DFT results

When In₅P₂As₂Sb [C2] is calculated with GFN1-xTB (tight binding) (remark: without LO-TO splitting), the maximum zone-center phonon frequency (no LO-TO splitting) is 331 cm⁻¹.
When Ga₂In₄Se₅S [P3m1] (at 6 GPa) is calculated with r2SCAN+D3(BJ), the volume is 23.9 Å³/atom.